DFT results

r²SCAN+rVV10 on r²SCAN geometries run on amorphous SiO2 carrying 2.1 Me3SiO and 2.1 OH per square nanometre, recoil ejection of Si(OH)2 from the surface, outward momentum normal to the surface imparted to the entire Si(OH)2 moiety, attached via 2 Si–O bonds with its Si lying 4.83 Å beneath the topmost atom, 1.45 nm² simulation cell, 0 K (remark: not checked against measurements; a learned potential made the glass) finished: neutral Si(OH)2 removal energy at frozen geometry = 11.20 eV
PBE0-D3(BJ)//ωB97X-D3(BJ) run on gas-phase reaction CoCp2 + C6H5OH → Co(OC6H5)Cp + CpH, second reactant: a molecular model of a phenolic hydroxyl; surface modeled: an oxidised carbon mask, or a resist (remark: not checked against measurements; a ground state's spin is unsure) finished: ΔHr(T = 298 K) = 70.2 kJ mol⁻¹
PBEsol on r²SCAN+rVV10 geometries run on short-circuited VN(111)/Al0.86Sc0.14N(0001)/VN(111) capacitor with a wurtzite film and V-terminated electrodes, 8 cation layers thick, ordered alloy with minority cations in zigzag chains, rock-salt VN strained to match the film, abrupt interfaces, single domain (remark: the same calculation in r2SCAN+rVV10 missed its lab check; includes any change in the interface's bonding) finished: ferroelectric modulation of the electron barrier height (polarisation away from minus towards the electrode) = -0.84 eV
r²SCAN run on amorphous In-Ga-Zn-O (In:Ga:Zn = 1:3:2), O atom (bonded to 1 In and 2 Ga; 3.86 Å from the defect) at interstitial H (charge -1; as H on metal; nearest metals Ga at 1.8 Å, In at 1.9 Å, Ga at 3.1 Å, Ga at 3.3 Å and Ga at 3.3 Å) (remark: not checked against measurements; a learned potential made the glass; usually not the lowest form at this charge; includes a lasting rearrangement of the glass; without the cell's charged background, about 0.2 eV higher per unit of positive charge; with the core hole its sign may differ) finished: initial-state chemical shift of the O 1s binding energy from its mean in the defect-free film = 0.31 eV, O 1s BE shift (initial state only, same atom, defective minus pristine) = -0.02 eV